First-principles data

Within PBEsol on HSE06 geometries, interstitial Fe in wurtzite GaN (P63mc) (charge +3, spin 5/2, about C3v symmetry, nucleus: Ga with 4 N at 1.93 to 2.02 Å, 4.21 Å from the atom with the most spin, mean of 3 alike) is found to have a nuclear quadrupole coupling constant (NQCC) of gallium-69 of 21.5 MHz and a net spin within the atom's Voronoi cell of 0.008 electrons.
an isolated pair of neutral In and Ta atoms (lowest electronic state found, head-on collision, by centre-of-mass energy) was studied in scalar-relativistic LDA (remark: not checked against measurements), where its apsis of the collision at 300 eV equals 0.972 Å, its apsis of the collision at 1000 eV equals 0.733 Å and its apsis of the collision at 3000 eV equals 0.540 Å.
Within rev-vdW-DF2, the elementary step cyclo[CH(SiCl3)CHCHCHCH]_ads → Cp_ads + SiCl3_ads at the silicon-terminated Mo3Si(110) surface (remark: this method missed its lab check) is found to have an energy barrier for the surface reaction from the adsorbed initial state of 0.46 eV and an apparent activation energy relative to the gas-phase reactant of -0.37 eV.
the TS of the silylation WO2Cl2(g) + SiH4(g) → WO2(SiH3)Cl(g) + HCl(g) (singlet path) was studied in ωB97X-D3(BJ), where its distance between the W and Cl atoms of the bond being broken equals 2.61 Å, its W-Cl Mayer bond order (breaking bond) equals 0.49, its distance between the H and Si atoms of the bond being broken equals 1.96 Å, its H-Si Mayer bond order (breaking bond) equals 0.24, its forming W–Si bond length equals 2.68 Å and its Mayer bond index for the forming W-Si bond equals 0.67.
Within PBEsol + Landauer transport, substitutional Co on the Al site at the Σ5(310)[001] symmetric tilt grain boundary of CsCl-type RuAl (1.18 solute atoms per nm²) (remark: the same calculation in r2SCAN missed its lab check on pure metals' clean boundaries; the functionals differ widely on the added resistance; what a magnetic solute adds depends strongly on the functional; may not be converged) is found to have an impurity-induced excess boundary resistance (resistance × area) of 0 fΩ m², an area-normalized resistance of 2.24 fΩ m², a mean reflection coefficient for electrons of 74.7 % and a G/A (Landauer) of 0.3326 ×10¹⁵ S/m².
Reacted acetic acid (split into C2H3O2 (on Hf) and H (on O)) on hydroxylated monoclinic HfO2(-111), with 2.3 terminal OH, 2.3 bridging OH and 2.3 H2O per nm² (coverage 0.76 per nm²) was studied in r2SCAN on r2SCAN+rVV10 geometries (remark: other products may be lower), where its vacuum-level shift upon adsorption (vs. the adsorbate-free surface) equals -0.16 eV.
Sodium at an interstitial site in B4C (Cm) was studied in HSE06 (remark: a lower state may be missing; the carriers may be the host's own; a further charge may be stable; this method missed its lab check), where its sole stable charge state equals 1 e.
Within HSE06 on r2SCAN+rVV10 geometries, vacancy-compensated Gd-doped Pca2₁ ZrO2, Gd on 18.8% of cation sites and vacancies on 4.69% of O sites (stress-free, one quasi-random Zr26Gd6O61 cell, uniform polarization reversal through the tetragonal structure) (remark: not checked against measurements; the polar phase is strongly distorted; a more distorted form of the stress-free polar phase is lower; the tetragonal structure is distorted; the reversed state isn't stable) is found to have a ΔE‡ to reach the t phase of 7.2 meV per formula unit.
Within B2GP-PLYP-D3(BJ)//ωB97X-D3(BJ), the gas-phase dissociative ionization e⁻ + AlCl2(NEtMe) → AlCl(NEtMe)⁺ (rearranged) + Cl + 2 e⁻ (remark: not checked against measurements) is found to have a thermodynamic threshold energy at 0 K of 11.66 eV.
Within LAK on r2SCAN geometries, an O atom (bonded to 1 In and 3 Zn; 3.94 Å from the defect) at interstitial H (charge +1; as a hydroxyl; nearest metals Zn at 2.4 Å, In at 2.5 Å, Zn at 2.6 Å, In at 2.6 Å and In at 2.7 Å) in amorphous oxide of In and Zn in the atomic ratio 1:1 (remark: such values missed their lab check; a learned potential made the glass) is found to have a ¹⁷O quadrupole coupling C_Q (eQV_zz/h) of -3.43 MHz.
Within transition-state theory on HSE06-D3(BJ)//r2SCAN+rVV10, the reaction O-H* + Ru(EtCp)(NC4H4) → O-Ru(EtCp)* + pyrrole (Ru(EtCp)(NC4H4) = (ethylcyclopentadienyl)(pyrrolyl)ruthenium) at a full inhibitor layer of bis(dimethylamino)dimethylsilane (bound by SiMe2(NMe2)2 + H* → SiC4H12N* + C2H7N; 2.1 per nm²), less one molecule per cell, on amorphous SiO2 surface bearing 4.1 OH groups per nm² (1.45 nm² cell, gas at 10 Pa) (remark: not checked against measurements; no saddle was found; one patch of a glass that a learned potential made; the products lie above the transition state; the reference layer relaxed to a lower form; the slab has a lower form; with estimated vibrations) is found to have a log10 of the reaction probability at 250 °C of -10.8.
the aqueous reaction Si(CH3)(OSiH3)3 + H2O → Si(OH)(CH3)(OSiH3)2 + SiH3(OH) (undissociated molecules at 1 mol/L in pure water, no explicit solvent) was studied in LC-ωPBE-D3(BJ)/SMD//B3LYP-D4 (remark: checked against only a few measurements), where its reaction free energy at 25 °C equals 8.6 kJ mol⁻¹.
A free-standing 0.21 nm thick (111) film of Cu (Fm-3m) (1 atomic layer) was studied in PBEsol on rescaled r2SCAN geometries (remark: not checked against measurements), where its formation energy per atom relative to the parent bulk crystal at 0 K equals 0.975 eV per atom and its excess energy per unit nominal surface area at 0 K equals 1.42 J m-2.
Within PBE0-D3(BJ)//ωB97X-D3(BJ), the gas-phase dissociative ionization e⁻ + PhCN → Ph + CN⁺ + 2 e⁻ (parent molecule: benzonitrile) is found to have a thermodynamic threshold energy at 0 K of 19.79 eV.
Within r²SCAN, a pair made of fluorine at an interstitial site and a germanium vacancy in α-Ge (net spin 1 μB at charge 0 and 2 μB at charge -1) (remark: the spin is unsure; depends on the cell's size) is found to have a generalised configuration coordinate offset ΔQ between the 0 and -1 charge states of 2.15 amu^½ Å and a largest shift in atomic position between the relaxed 0 and -1 charge states of 0.10 Å.
Within ωB97M-V/SMD//B3LYP-D4, breaking of the Si–O bond in the SiO2 model compound Si(OSiH3)3-OH by HF combined with H3PO4 under aqueous conditions (3 further explicit waters, etchant at 1 mol/L, its parts already together, associative path) (remark: this method missed its lab check) is found to have an electronic energy of the reactant complex relative to the isolated reactants of -44.5 kJ mol⁻¹, an electronic energy ΔE of transition state 1 (hydrogen transfer and Si–F bond formation) referenced to the free reactants of -16.8 kJ mol⁻¹, an electronic energy of formation of the first intermediate (adduct) from the isolated reactants of -34.6 kJ mol⁻¹, an E_el(TS2, H transfer) − E_el(separated reactants) of -31.2 kJ mol⁻¹, an electronic energy change on forming the second intermediate (an adduct) from the isolated reactants of -34.8 kJ mol⁻¹ and a ΔE_el for separated reactants → TS3 (2 H transferred) of -25.3 kJ mol⁻¹.